compound  case  method  remark  result
amorphous oxide with a metal composition of In:Ga:Zn = 2:1:1  In atom (neighbours O at 2.06, 2.11, 2.14 and 2.24 Å; H at 1.81 Å; nearest metal Ga at 3.05 Å; 1.81 Å from the defect) at an O vacancy holding one H (charge +1; as H on metal; the missing O was bonded to 3 In; nearest metals In at 1.9 Å, In at 2.1 Å, In at 2.3 Å, In at 3.1 Å and Ga at 3.3 Å)  DFT (r2SCAN)  such values missed their lab check, which had only other elements; a learned potential made the glass  ¹¹⁵In nuclear quadrupole coupling constant (C_Q) 366 MHz; asymmetry ηQ of the quadrupole coupling tensor 0.50
the reactant complex of the gas-phase protolysis MoCp2Cl2 + N2H4 → Mo(NH2NH)CpCl2 + CpH  singlet  ωB97X-D3(BJ)  -  S − S(separated reactants) at 298 K and 1 bar -157.0 J/(mol K); Hirshfeld fragment charge (first reactant) -0.01 e
germanium-I  I(Ge), defect charge of +1  DFT (r2SCAN)  rough, as its electronic state depends on the k-points  dNN(I–Ge) 2.89 angstrom; I–Ge distance (2nd to 4th nearest Ge atoms) 2.91 angstrom
Si–H bond of SiH₂(GeH₃)–H, a SiGe cluster model, cleaved by HF₂⁻ with NH₄⁺ in water  extra explicit H2O: 3, etchant: 1 mol/L, preassociated, mechanism: associative  LC-ωPBE-D3(BJ)/SMD//B3LYP-D4  this method missed its lab check; the change with temperature is unreliable  log₁₀(k_TST/s⁻¹) per bond (80 °C, [preassociated etchant] = 1 M) -0.2